Calculated properties

* 2H-molybdenum(IV) selenide (space group P6$_{3}$/mmc, no. 194), vanadium-for-Mo substitution, using elemental reference phases for the atomic chemical potentials: HSE06 (remark: a hybrid suits this metal reservoir poorly; not checked against measurements) formation energy for E$_{F}$ in the middle of the band gap -0.42 eV, defect charge state q (E$_{F}$ at midgap) -1 e, E$_{f}$(q = -1, E$_{F}$ = E$_{VBM}$) 0.29 eV
* interstitial Cl in a non-crystalline In-Ga-Zn mixed oxide (In:Ga:Zn = 2:2:1 by moles of metal), site average: HSE06 (relaxed in HSE06) + transition-state theory with r2SCAN prefactors (remark: a learned potential made the glass; not checked against measurements; a lower hop is often missed; one hop doesn't show how mobile it is) log10 k$_{hop}$ for Cl relocating by its lowest-barrier hop, k in s⁻¹, q = -1, 100 °C -6.6, log10 k$_{hop}$ for Cl relocating by its lowest-barrier hop, k in s⁻¹, q = -1, 250 °C -1.2, log10 k$_{hop}$ for Cl relocating by its lowest-barrier hop, k in s⁻¹, q = -1, 400 °C 1.9